Calculated properties

Formula & Symmetry & Theory & Result \\
\hline
PdGaCrO6 & P42nm & r²SCAN & occupation n_3d per Cr atom 3.9; chromium 3d band centre (filled states only, valence band top at zero) -3.52 eV; occupation n_2p per O atom 4.8; oxygen 2p band centre (filled states only, valence band top at zero) -3.29 eV \\
La2ZnScS5 & Cmc21 & r²SCAN & occupation n_3p per S atom 4.8; normalized first moment of the occupied S 3p projected density of states about E$_F$ -4.66 eV \\
K3HS2O8 & C2/c & r²SCAN & occupation n_3p per K atom 6.0; potassium 3p band centre (filled states only, valence band top at zero) -10.99 eV; occupation n_1s per H atom 0.4; hydrogen 1s band centre (filled states only, valence band top at zero) -8.00 eV; occupation n_3p per S atom 1.2; sulfur 3p band centre (filled states only, valence band top at zero) -5.76 eV \\
Mg8Ag2Sn & Imm2 & r²SCAN & occupation n_4d per Ag atom 9.9; normalized first moment of the occupied Ag 4d projected density of states about E$_F$ -5.48 eV; occupation n_5s per Sn atom 1.8; normalized first moment of the occupied Sn 5s projected density of states about E$_F$ -7.86 eV; occupation n_5p per Sn atom 4.4; normalized first moment of the occupied Sn 5p projected density of states about E$_F$ -2.93 eV \\
Na$_2$LiVBr$_6$ & No. 146 & r2SCAN+U+rVV10 & occupation n_3d per V atom 3.4; vanadium 3d band centre (filled states only, valence band top at zero) -1.63 eV; occupation n_4p per Br atom 5.6; bromine 4p band centre (filled states only, valence band top at zero) -1.70 eV \\
VW$_3$(PO$_4$)$_6$ & No. 1 & r2SCAN+U & occupation n_2p per O atom 5.0; oxygen 2p band centre (filled states only, valence band top at zero) -5.00 eV \\
Cs$_2$IrF$_7$ & No. 15 & r²SCAN & occupation n_5p per Cs atom 6.0; cesium 5p band centre (filled states only, valence band top at zero) -6.31 eV; occupation n_5d per Ir atom 6.1; iridium 5d band centre (filled states only, valence band top at zero) -3.94 eV; occupation n_2p per F atom 5.6; fluorine 2p band centre (filled states only, valence band top at zero) -3.74 eV \\
Ta$_4$MnNi & No. 97 & r²SCAN & occupation n_5d per Ta atom 4.0; normalized first moment of the occupied Ta 5d projected density of states about E$_F$ -2.12 eV; occupation n_3d per Mn atom 5.8; normalized first moment of the occupied Mn 3d projected density of states about E$_F$ -2.31 eV; occupation n_3d per Ni atom 8.7; normalized first moment of the occupied Ni 3d projected density of states about E$_F$ -2.81 eV \\